First-principles data

DFT-r2SCAN run on inverse spinel MgIn2O4 (Imma), temp. 300 K finished: lattice thermal conductivity along the a axis within a single 100 nm grain = 8.7 W m-1 K-1, single-grain lattice thermal conductivity κ_l (b axis, 100 nm grain) = 9.4 W m-1 K-1, κ_L along c in a single 100 nm grain = 7.0 W m-1 K-1